First-principles data

Crystal & Space group & System & Theory & Result & observed \\
\hline
A-type Y$_2$O$_3$ & P$\bar{3}$m1 & -1.2% uniaxial strain parallel to [1$\bar{1}$00] & TM & effective mass of electrons 0.80 m_0 & - \\
Cd$_4$SSe$_2$Te & P$\bar{4}$m2 & - & DFT-HSE06 & formation energy from the elements -0.69 eV per atom & - \\
intermetallic YAgCuSn & F$\bar{4}$3m & - & MACE-MPA-0 (machine-learned potential) & longitudinal sound velocity v$_l$ (polycrystalline) 3.555 km/s; polycrystalline shear wave velocity 1.355 km/s; elastic Debye temperature θ$_D$ 167.8 K & - \\
anatase-type ZrO2 & I41/amd & - & DFT-HSE06 & calculated band gap 5.58 eV & ZrO2 (phase not stated): band gap = 5.8 eV \\
MgZn$_3$Cd$_2$S$_2$Se$_4$ & Cm & - & DFT-r2SCAN & calculated band gap 1.66 eV & - \\
copper indium gallium selenide Cu$_2$InGaSe$_4$ & I$\bar{4}$ & - & DFT-r2SCAN & formation energy from the elements -0.47 eV per atom & - \\
Sc4C & Cmce & on the lattice of Sc4O & DFT-r2SCAN & average nearest-neighbour interatomic distance 2.257 Å; mean bond length between the C site and its 6 nearest neighbours 2.268 Å & - \\
intermetallic Co$_2$AlPb$_2$ & P$\bar{3}$m1 & - & DFT (LDA) & formation energy from the elements 0.07 eV per atom & - \\